First-principles data

| Formula | Symmetry | Functional | Calculated bandgap [eV] |
|---|---|---|---|
| SnSc₂S | #166 | DFT-HSE06 | 0.0 |
| MgPtCl6 | C2/m | DFT-HSE06 | 2.5 |
| Fe2AsS3 | Pm | DFT-HSE06 | 0.1 |
| Gd₂GeAt₂ | #164 | DFT-HSE06 | 0.5 |